With DFT-PBEsol, we obtain for ordered YP0.75Sb0.25 (Cmmm, no. 65) an electronic DOS in a window of about ±0.2 eV centered on the Fermi energy of 0.131 states/eV per atom.
With PET-OMAD-S (machine-learned potential), we obtain for RuGa2 (Fddd) (+2% biaxial strain in the (100) plane) a strain energy of 11.21 meV/atom and a ⟨σ_∥⟩ (tension positive) of 6.268 GPa.
With DFT (r2SCAN), we obtain for BrCl5Cs2Ge (I4mm, no. 107) (+1.6% strain along [110], no Poisson relaxation) a strain energy of 0.458 meV/atom and a longitudinal stress in uniaxial tension (+) or compression (−) of 0.284 GPa.
Calculations on AlB2-type B2Hf (P6/mmm, no. 191) with DFT (r2SCAN) yield a ρ_0 × λ (∥ c) of 23.22 10⁻¹⁶ Ω m².
With hybrid DFT (HSE06), we obtain for Au2HgS4Si (I-42m, no. 121) a calculated minimum vertical band gap of 0.755 eV.
Calculations on ordered Mg0.2Hg0.8S0.8Se0.2 (R3m, no. 160) ((0001) biaxial strain, ε = +1.6%) with BEEF-vdW yield a cell volume per atom of 28 Å3/atom.
With optB88-vdW, we obtain for MoTa2 (P4/mmm, no. 123) a cell volume per atom of 17 Å3/atom.
With DFT-PBEsol, we obtain for CsKSe (P4/nmm, no. 129) a B_0 of 16 GPa.
Calculations on Mo3S7SeSn (P3m1, no. 156) with rVV10 yield a lowest ω_opt(Γ) (< 0 if imaginary) of 13.01 cm-1.
With hybrid DFT (HSE06), we obtain for AgCs2I (R3m, no. 160) a D_calc of 3.464 g/cm3, a ⟨d_NN⟩ of 3.905 angstrom, a unit-cell edge length a of 5.397 angstrom, a lattice parameter c of 28.53 angstrom and an average of the 6 shortest interatomic distances from the I site of 3.893 angstrom.
With WC, we obtain for AuCuIn2 (P4/mmm, no. 123) (under 10 GPa) (remark: doubtful) an avg. Fermi velocity v_F of 9.781 10⁵ m/s.
Calculations on 2H-Au (initial structure: hcp) with DFT-PBEsol (remark: doubtful) yield a ΔE vs. FCC of 3.22 meV/atom.
Calculations on Al2BiLaO6 (Imm2, no. 44) with WC yield a calculated band gap of 3.4 eV.
With SOGGA, we obtain for Sr2Mg2Ag4AlIn3 (Cm) a ΔH_f of -0.3 eV atom⁻¹.
With hybrid DFT (HSE06), we obtain for Mg6S2Se5Zn (R3m, no. 160) a ΔH_f of -1.4 eV atom⁻¹.
Calculations on anti-ThCr2Si2-type BiLa2O2 ((001) biaxial strain, ε = -0.8%) with hybrid DFT (HSE06) yield a lowest ω_opt(Γ) (< 0 if imaginary) of 58.08 cm-1.